Simulation summary

ωB97X-D3(BJ) predicts that an intermediate of the gas-phase oxidative addition Ru(C2H5)Cp(CO) + CH4 → RuH(C2H5)(CH3)Cp(CO) (singlet, with both the reactant and the product bonds) has a r_C–H (bond cleaved in the reaction) of 1.14 Å, a bond order (Mayer) of the C–H bond broken on going from reactants to products of 0.81, a r(Ru–C) for the bond made in the reaction of 2.57 Å, a Mayer bond order of the new Ru–C bond made by the reaction of 0.24, a r(Ru–H) for the bond made in the reaction of 1.87 Å and a Mayer bond order of the new Ru–H bond made by the reaction of 0.18.
LAK on r2SCAN geometries predicts that an In atom (with a share of the trapped electrons; neighbours O at 2.10, 2.19, 2.29 and 2.38 Å; nearest metal Ga at 3.05 Å; 4.1 Å from the defect) at interstitial H (charge -1; as a hydroxyl; nearest metals Zn at 2.3 Å, Ga at 2.4 Å, In at 2.6 Å, In at 2.6 Å and In at 2.9 Å) in amorphous InGaZnO_x (In/Ga/Zn molar ratio 10/1/1) (remark: such values missed their lab check, which had only other elements; a learned potential made the glass; it may ionize in a larger cell; metals trap two of the electrons, and in HSE06 such forms are almost never as stable as charge +1; includes a lasting rearrangement of the glass; the sign means little, as η is near 1) has a nuclear quadrupole interaction constant C_Q(¹¹⁵In) of 322 MHz and an EFG asymmetry parameter η of 0.94.
scalar-relativistic Hartree-Fock predicts that an isolated pair of neutral F and Mg atoms (lowest electronic state found, head-on collision, by centre-of-mass energy) (remark: not checked against measurements) has a minimum approach distance at an energy of 1 eV of 1.320 Å, a minimum approach distance at an energy of 3 eV of 1.266 Å, a minimum approach distance at an energy of 10 eV of 1.149 Å, a minimum approach distance at an energy of 30 eV of 0.987 Å, a minimum approach distance at an energy of 100 eV of 0.720 Å and a minimum approach distance at an energy of 300 eV of 0.4924 Å.
r²SCAN predicts that indium at the Σ9 (221)[1-10] symmetric tilt grain boundary in bcc molybdenum (1 solute atom per 0.89 nm²) (remark: only its sign was checked against measurements) has a Rice-Wang embrittlement energy per solute atom, signed negative for embrittlers and positive for cohesion enhancers, solute at its lowest-energy site on either fracture surface of -1.36 eV and a change in ideal work of separation per area, solute in its most stable free-surface site on either side of -0.24 J/m².
r2SCAN+rVV10 gives wz-AlN:Ca,Ti with 16.7% Ca and 16.7% Ti as percentages of all cation sites (stress-free, Al32Ca8Ti8N48 SQS supercell, one configuration) an average Z*_Born(N) for directions perpendicular to c of -2.71 e and an average Born effective charge of N along the c axis of -2.83 e.
optB88-vdW//r2SCAN+rVV10 gives the reaction RuCpEt(CO)2 → Ru(C5H5)Et(CO)* + CO (RuCpEt(CO)2 = dicarbonyl(cyclopentadienyl)(ethyl)ruthenium) at a full inhibitor layer of acetic acid (bound by AcOH + OH* → C2H3O2* + H2O; 0.7 per nm²) on methylated amorphous SiO2 as a model for SiOCH, with 2.8 Si–CH3 nm⁻² and 1.4 OH nm⁻² (cell footprint 1.45 nm²) (remark: not checked against measurements; from a constrained structure, not a true saddle; one patch of a glass that a learned potential made; the slab may have a lower form) a saddle-point energy relative to the isolated reactants of 1.41 eV, a barrier height measured from the adsorbed state of 2.16 eV and a change in transition-state energy on inhibition, inhibited minus uninhibited, most favourable site on each surface of 0.30 eV.
ωB97X-D3(BJ) gives an intermediate complex in the ligand exchange TiI4 + TiCl4 → TiClI3 + TiCl3I in the gas phase (singlet, with both the reactant and the product bonds) an entropy change from the isolated reactants at 298 K and 1 bar of -152.2 J/(mol K) and a Hirshfeld partial charge summed over the first reactant's atoms of 0.09 e.
PBE0-D3(BJ)/SMD//B3LYP-D4 with 12 explicit outer waters predicts that the displacement of one H2O from [Cu(H2O)6]²⁺(aq) by C2H3O2⁻(aq) to form [Cu(C2H3O2)(H2O)5]⁺(aq) (ligand, in any protonation state: acetate) (remark: the same calculation in ωB97M-V/SMD missed its lab check; the method's mean absolute error on like measurements is 2.2 log units) has a log10 K_assoc at T = 25 °C of 3.8.
B2GP-PLYP-D3(BJ)//ωB97X-D3(BJ) predicts that the gas-phase dissociative electron attachment e⁻ + CF2ICF2I → CF2ICF2 + I⁻ (parent molecule: tetrafluoro-1,2-diiodoethane) (remark: not checked against measurements) has a thermochemical threshold at 0 K of -0.82 eV.
LAK on r2SCAN geometries gives an O atom (bonded to 2 In and 1 Zn; 2.97 Å from the defect) at an O vacancy (charge 0; the missing O was bonded to 2 Ga and 1 Zn; nearest metals Ga at 1.4 Å, Zn at 1.4 Å, Ga at 2.1 Å, Zn at 3.5 Å and Zn at 3.6 Å) in a-InGaZnO4 cooled at a rate of 3 × 10¹² K/s (remark: such values missed their lab check; a learned potential made the glass) a ¹⁷O quadrupolar coupling constant C_Q of 5.66 MHz.
PBE0-D3(BJ)//ωB97X-D3(BJ) gives the product-side complex in the gas-phase protolytic ligand exchange WOF4 + HI → WOF3I + HF (in the singlet electronic state) (remark: not checked against measurements) an enthalpy relative to the separated reactants at 298 K of 1.3 kJ/mol.
ωB97M-V//ωB97X-D3(BJ) gives the gas-phase dissociation InMe(NH3)⁻ (in loosely held pieces) → InMe⁻ + NH3 (remark: not checked against measurements; the ion is at best metastable; a dipole-bound anion wouldn't show in this basis) a fragmentation energy at 0 K of 0.13 eV.
LDA predicts that wurtzite-type GaN ((0001) film with εxx = εyy = -2% in the film plane, single domain) (remark: not checked against measurements) has a C11 of 401 GPa, a C12 of 170 GPa, a C13 of 111 GPa, a C33 of 455 GPa and a C44 of 93 GPa.
HSE06 on r2SCAN geometries predicts that an In atom (bonded to 4 O; to 5 O without the defect; 2.13 Å from the defect) at an O vacancy (charge +2; the missing O was bonded to 2 In and 1 Ga; nearest metals In at 2.1 Å, In at 2.2 Å, Ga at 2.2 Å, In at 3.2 Å and In at 3.9 Å) in amorphous In-Ga-Zn oxide (In:Ga:Zn = 4:1:1) (remark: such values missed their lab check, which had only other elements; a learned potential made the glass) has a nuclear quadrupole interaction constant C_Q(¹¹⁵In) of 312 MHz.
r2SCAN+rVV10 predicts that one Al atom on suspended graphene containing a single C vacancy (at the top of the penetration barrier) has a distance of the atom from the monolayer mid-plane of 0.00 Å, a Bader charge of Al of 2.38 e, a Hirshfeld atomic spin moment, Al of 0.06 μ_B, a total spin moment M_tot of 1 μ_B, a r_min(Al–C) of 1.75 Å and an E_def(sheet) of 2.17 eV.
optB88-vdW//r2SCAN+rVV10 gives the reaction N-H* + Ru(PhEt)(Et-chd) → N-Ru(Et-chd)(PhEt·H)* (Ru(PhEt)(Et-chd) = (1-ethyl-1,4-cyclohexadiene)(ethylbenzene)ruthenium) at a full inhibitor layer of butanal (bound by butanal → C4H8O*; 0.9 per nm²) on a-Si3N4 with an areal density of 4.3 per nm² for NH2 and 4.3 per nm² for NH (cell footprint 1.16 nm²) (remark: not checked against measurements; an unconfirmed saddle; its edge-sharing tetrahedra may be unusually reactive; one patch of a glass that a learned potential made; the slab has a lower form) a saddle-point energy relative to the isolated reactants of 0.72 eV, a barrier height measured from the adsorbed state of 2.02 eV and a change in transition-state energy on inhibition, inhibited minus uninhibited, most favourable site on each surface of 0.00 eV.
PBE0-D3(BJ)//ωB97X-D3(BJ) predicts that the gas-phase dissociative ionization e⁻ + Ta(NtBu)(NMe2)3 → Ta(NMe2)3⁺ + NtBu + 2 e⁻ (remark: not checked against measurements) has a thermochemical threshold at 0 K of 10.93 eV.
HSE06 gives the magnesium interstitial in 3C-SiC (defect charge of +2) a Mg self-force constant (same in all directions) of 30.3 eV/Å².
r²SCAN gives the face-centred cubic Rh(111) / N / face-centred cubic Rh(111) stack with N at 3.6 × 10¹⁴ cm⁻² (written bottom/top, close-packed rows ∥, the two leads aligned with each other) (remark: this method missed its lab check; an idealized interface; it has moments that may be an artifact) a smallest work of separation among the possible fracture planes of 3.25 J/m².
r2SCAN+rVV10 gives an isolated N adatom on graphene an adatom–C bond length (shortest) at the most stable site of 1.46 Å, a height above the topmost atom of the clean surface at the most stable adsorption site of 1.68 Å, a Bader charge q in the most favorable site of -0.56 e and an absolute Hirshfeld spin moment of the adatom at its most stable site of 0.76 μ_B.
rev-vdW-DF2//r2SCAN+rVV10 predicts that NH2/chlorinated m-HfO2(-111) with 2.3 terminal + 6.9 bridging Cl nm⁻² (adsorbed without dissociation, 0.76/nm²) (remark: not checked against measurements) has an adsorption energy E_ads (negative = exothermic) of -0.86 eV.
r2SCAN+rVV10 predicts that one N2 molecule in fluorosilicate glass (SiOF) with 7% F (modelled as Si36F8O68) (remark: not checked against measurements; the glass is a bond-switching model) has a binding energy at the deepest site in the host (free gas as zero, negative if bound, median across 5 cells) of -0.28 eV and a ΔE_sol with ZPE (most stable site, relative to the free gas, < 0 if bound, median of 5 cells) of -0.25 eV.
r2SCAN+rVV10 gives a coherent, periodic (111) multilayer of perovskite-phase SrTiO3 and CaHfO3 (3 and 1 cation planes in turn, stress-free, space group R3) (remark: not checked against measurements) an effective number of neighbours coordinating calcium of 6.3, a maximum Ca displacement from the ideal position of 0.37 Å, a ⟨Ti–X⟩ bond length of 1.953 Å, a shortest Ti–X bond (X = any bonded atom) of 1.886 Å, an effective number of neighbours coordinating titanium of 5.8 and a maximum Ti displacement from the ideal position of 0.11 Å.
transition-state theory on HSE06-D3(BJ)//r2SCAN+rVV10 predicts that BCl3 adsorbed on Si(110), with one H on each top Si atom (1.25 nm² cell) (remark: not checked against measurements) has a decadic logarithm of the molecular desorption rate constant in s⁻¹ at 150 °C of 12.3 and a decadic logarithm of the molecular desorption rate constant in s⁻¹ at 250 °C of 12.9.
r2SCAN+rVV10 predicts that a C atom (bonded to H and 2 C, and to Ir of the surface) of intact adsorbed acetylacetone (enol) on Ir(111), with a quarter layer of O in fcc hollows (2×2) (coverage 0.98 per nm²) (remark: a bond of the surface opens) has a bonded C–H distance of 1.09 Å, a lower end of the C–C bond-length range of 1.49 Å, a longest C–C bond of 1.54 Å, a d(C–Ir_surf) of 2.16 Å and a vertical offset Δz from the highest non-H atom of the pre-adsorption surface of 1.0 Å.
ωB97M-V//ωB97X-D3(BJ) gives the gas-phase dissociative electron attachment e⁻ + CuCl(vtms) → Cu(vtms)⁻ (as loosely held pieces) + Cl (vtms: vinyltrimethylsilane) (remark: not checked against measurements) a thermochemical threshold at 0 K of 4.19 eV.
harmonic transition-state theory on rev-vdW-DF2 gives the reaction cyclo[C(CH3)(Si)CHCHCHCH]* → (MeCp)* + Si* on Si-terminated PtSi(011) (axes b < a < c) (remark: this method missed its lab check on barriers) a lg(k_fwd/s⁻¹) at 200 °C of 6.7, a lg(k_fwd/s⁻¹) at 300 °C of 8.1, a lg(k_fwd/s⁻¹) at 400 °C of 9.2 and a log₁₀(k_−1/s⁻¹), reverse step, per site with θ = 1 for each reacting adsorbate, T = 300 °C of 7.8.
r2SCAN molecular dynamics gives a struck N lattice atom in hexagonal AlN (aluminum nitride) (space group P63mc) (wurtzite phase, primary knock-on atom with 4 Al nearest neighbors, 192-atom simulation cell, T = 0 K, initial velocity along [-0.79 -0.21 1 -0.34], 40° from the vector to a nearest neighbor, aimed 1.2 Å wide of the Al atom 1.5 Å ahead) a peak displacement of the struck atom (29.7 eV recoil) of 3.39 Å.
r2SCAN on HSE06 geometries predicts that interstitial oxygen in ZnO (zinc oxide) (charge +1, spin 1/2, about C1 symmetry, nucleus: O with 4 Zn at 1.93 to 1.99 Å, 2.7 Å from the atom with the most spin) has a ¹⁷O NQCC of -1.13 MHz and a Voronoi spin population of the atom of 0.021 electrons.
transition-state theory on rev-vdW-DF2//r2SCAN+rVV10 predicts that the reaction [C6H5N]H* + Hf(NMe2)4 → [C6H5N]Hf(NMe2)3* + HNMe2 (Hf(NMe2)4 = tetrakis(dimethylamido)hafnium) at a full inhibitor layer of aniline (bound by aniline → C6H6N* + ½ H2; 4.5 per nm²), less one molecule per cell, on clean TiN(100) surface (1.78 nm² periodic slab, gas held at 10 Pa) (remark: not checked against measurements; from a constrained structure, not a true saddle; with estimated vibrations) has an Arrhenius activation energy of the surface reaction starting from the adsorbed state at 250 °C of 1.50 eV, a log10(k/s⁻¹) from the adsorbed state at 250 °C of -6.6, a log10 of the reverse rate constant in s⁻¹ at 250 °C of 13.0 and a log10 γ (γ = reaction probability per collision) at 250 °C of -21.2.
r²SCAN gives Ti on the W site at the (114)[1-10] symmetric tilt grain boundary in C11b WSi2 (substitutional at a W site 1.1 Å from the GB plane, one solute per 0.82 nm²) (remark: not checked against measurements) a solute segregation energy, referenced to a substitutional site in bulk WSi2 (negative values favour segregation) of -0.23 eV.
HSE06+rVV10 on r2SCAN+rVV10 geometries gives one Ta atom on free-standing monolayer h-BN with a six-atom hole (one ring) whose 6 rim atoms each carry one H (remark: not checked against measurements; a trap on the path costs more to leave; leaving the opening costs more) a cross-layer diffusion barrier starting at the landing site of 0.08 eV.